| Compound | Symmetry | Method | Remark | Result |
|---|---|---|---|---|
| Ca5 Se4 Te1 | Immm, orthorhombic | DFT (PBEsol) | - | hole conductivity effective mass (directional harmonic mean) 0.386 m_e; shear modulus (VRH average) 32.34 GPa; Young's modulus (Voigt–Reuss–Hill average) 79.55 GPa; Poisson's ratio νH in the Hill approximation 0.230; speed of sound (longitudinal, polycrystalline) 4.775 km/s |
| Zn3Ga3Te2SeI3 | P31m | MS-PBEl | - | hole conductivity effective mass (directional harmonic mean) 0.406 m_e |
| Ag1 Cl6 Fr2 Mo1 | Fm-3m, cubic | DFT (r2SCAN) | - | hole conductivity effective mass (directional harmonic mean) 2.965 m_e; max. atomic spin moment ms 2.297 μ_B |
| K2 Li2 Se4 Sn1 | C2/m, monoclinic | HSE12 | doubtful | hole conductivity effective mass (directional harmonic mean) 0.696 m_e |
| Ag3 Nb1 S4 | I-43m, cubic | DFT (PBEsol) | - | hole conductivity effective mass (directional harmonic mean) 0.821 m_e |
| Ca1 Li1 Rb1 Se2 | I-4m2, tetragonal | DFT (LDA) | - | hole conductivity effective mass (directional harmonic mean) 1.735 m_e |
| Ge7 Si3 | R3m, rhombohedral | GFN1-xTB (tight binding) | doubtful: the gap is so narrow that the bands may be inverted | hole conductivity effective mass (directional harmonic mean) 0.089 m_e |
| magnesium indium telluride | P-42m, tetragonal | DFT (r2SCAN) | - | hole conductivity effective mass (directional harmonic mean) 0.357 m_e |
| Hg1 Mg3 O4 | P-4m2, tetragonal | DFT (PBEsol) | doubtful | hole conductivity effective mass (directional harmonic mean) 1.083 m_e |
| F1 Sc1 Se1 | C2/m, monoclinic | r2SCAN+D3(BJ) | - | hole conductivity effective mass (directional harmonic mean) 0.724 m_e |
| B2 Ba1 Mg1 S6 Sr1 | Cm, monoclinic | WC | doubtful | hole conductivity effective mass (directional harmonic mean) 0.649 m_e |
| Cl4 I2 K1 Na1 | P-1, triclinic | DFT (PBEsol) | doubtful | hole conductivity effective mass (directional harmonic mean) 1.778 m_e |
| Cd4 Pb1 Se5 | Imm2, orthorhombic | DFT (r2SCAN) | - | hole conductivity effective mass (directional harmonic mean) 2.297 m_e; highest Γ-point phonon frequency of the simulation cell 186.2 cm-1 |
| La1 Li1 Te2 | R-3m, rhombohedral | DFT (LDA) | - | hole conductivity effective mass (directional harmonic mean) 0.589 m_e |
| Ag2 In2 Mg2 Se5 Te1 | P1, triclinic | DFT (r2SCAN) | doubtful | hole conductivity effective mass (directional harmonic mean) 0.849 m_e |
| C4 Hf1 Si1 Ti2 | P3m1, trigonal | r2SCAN+D3(BJ)-ATM | - | hole conductivity effective mass (directional harmonic mean) 1.137 m_e |
| Ag1 Cl6 Cu1 In1 Tl1 | R3, rhombohedral | EV93 | doubtful | hole conductivity effective mass (directional harmonic mean) 3.111 m_e |
| Ge1 Mg1 S2 | R-3m, rhombohedral | TASK | - | hole conductivity effective mass (directional harmonic mean) 0.459 m_e |
| Y3InS6 | R3 | DFT (LDA) | - | hole conductivity effective mass (directional harmonic mean) 0.598 m_e |
| Al4 As1 N1 P2 | Pm, monoclinic | mTASK | doubtful | hole conductivity effective mass (directional harmonic mean) 0.438 m_e |
| Au2 Cd1 S4 Si1 | I-42m, tetragonal | HISS | - | hole conductivity effective mass (directional harmonic mean) 0.445 m_e; highest Γ-point phonon frequency of the simulation cell 512.8 cm-1 |
| Bi3 S6 Sc1 | R-3, rhombohedral | DFT (PBEsol) | - | hole conductivity effective mass (directional harmonic mean) 0.842 m_e |
| Bi1 Cd2 O6 Sb1 | R-3, rhombohedral | r2SCAN+D3(BJ) | - | hole conductivity effective mass (directional harmonic mean) 1.004 m_e |
| Ag2 Ba2 S2 Se3 Te1 Y2 | Cm, monoclinic | DFT (r2SCAN) | - | hole conductivity effective mass (directional harmonic mean) 0.445 m_e; shear modulus (VRH average) 28.57 GPa; Young's modulus (Voigt–Reuss–Hill average) 71.86 GPa; highest Γ-point phonon frequency of the simulation cell 245.8 cm-1; ΔH_mix relative to BaYAgSSe2 (Cmcm) and BaYAgSTe2 (Cmcm) 3.210 meV atom⁻¹; Poisson's ratio νH in the Hill approximation 0.258 |